{"formula": "CoSO4", "sg": "Cmcm", "case": "at 600 K", "xc": "r2SCAN+U", "phononic part of the thermal conductivity for heat flow along the crystallographic a axis [W/(m K)]": 4.0, "lattice thermal conductivity along [010] [W/(m K)]": 2.9, "κL,c [W/(m K)]": 2.9}
{"formula": "CaMnTeO6", "sg": "P312", "case": "at 300 K", "xc": "r2SCAN+U", "lattice thermal conductivity [W/(m K)]": 13, "κL (isotopically pure) [W/(m K)]": 14, "lattice thermal conductivity at a crystallite size of 100 nm [W/(m K)]": 8.3, "lattice contribution to the thermal diffusivity [mm²/s]": 5.5, "CV [MJ/(m³ K)]": 2.40, "heat-capacity-weighted anharmonic linewidth (% of frequency)": 0.78}
{"formula": "CsAuO", "sg": "I4/mmm", "case": "at 300 K", "xc": "r2SCAN+rVV10", "phononic part of the thermal conductivity for heat flow along the crystallographic a axis [W/(m K)]": 1.4, "lattice thermal conductivity along [010] [W/(m K)]": 1.4, "κL,c [W/(m K)]": 1.8}
{"formula": "RbGdW2O8", "sg": "C2/c", "case": "temp. 600 K", "xc": "r2SCAN", "phononic part of the thermal conductivity for heat flow along the crystallographic a axis [W/(m K)]": 1.6, "lattice thermal conductivity along [010] [W/(m K)]": 1.4, "κL,c [W/(m K)]": 2.0}
{"formula": "V4Co5As5", "sg": "I-4", "case": "at 600 K", "xc": "r2SCAN", "phononic part of the thermal conductivity for heat flow along the crystallographic a axis [W/(m K)]": 8.4, "lattice thermal conductivity along [010] [W/(m K)]": 8.4, "κL,c [W/(m K)]": 9.0}
{"formula": "BaAgScS3", "sg": "P21/m", "case": "temp. 300 K", "xc": "r2SCAN", "lattice thermal conductivity [W/(m K)]": 1.3, "κL (isotopically pure) [W/(m K)]": 1.3, "lattice thermal conductivity at a crystallite size of 100 nm [W/(m K)]": 0.96, "lattice contribution to the thermal diffusivity [mm²/s]": 0.80, "CV [MJ/(m³ K)]": 1.66, "heat-capacity-weighted anharmonic linewidth (% of frequency)": 5.4}
{"formula": "TbMoB4", "sg": "Pbam", "case": "at 600 K", "xc": "r2SCAN", "lattice thermal conductivity [W/(m K)]": 13, "κL (isotopically pure) [W/(m K)]": 14, "lattice thermal conductivity at a crystallite size of 100 nm [W/(m K)]": 7.0, "lattice contribution to the thermal diffusivity [mm²/s]": 3.8, "CV [MJ/(m³ K)]": 3.45, "heat-capacity-weighted anharmonic linewidth (% of frequency)": 1.0}
{"formula": "BaMg3GeN4", "sg": "Cm", "case": "temp. 600 K", "xc": "r2SCAN", "phononic part of the thermal conductivity for heat flow along the crystallographic a axis [W/(m K)]": 2.9, "lattice thermal conductivity along [010] [W/(m K)]": 4.8, "κL,c [W/(m K)]": 2.8}